HSE06 gives W4N3 in Cmmm a density of states within about 0.2 eV of the Fermi level of 0.234 states/eV per atom.

HISS predicts that tetragonal CuNiO₂ in I4₁22 has a density of states within about 0.2 eV of the Fermi level of 0.376 states/eV per atom.